According to rev-vdW-DF2, Ga2Rh2Sn (P-3m1, No. 164) has a density of states within about 0.2 eV of the Fermi energy of 0.576 states/eV per atom.

According to HSE06, AlB5N4P2 (R3, No. 146) ((0001) in-plane biaxial strain of +1%, no out-of-plane cell relaxation) has a mean NN distance of 1.633 Å, a shortest B–X distance (X in the first shell) of 1.479 Å and a longest B bond length in the first coordination shell of 1.699 Å.